TmMg7 (space group I4/mmm) by r²SCAN (remark: 4f moments left out) -> magnetic moment 0.00 μB/atom
CaSiN (space group P-3m1) by r²SCAN -> magnetic moment 0.00 μB/atom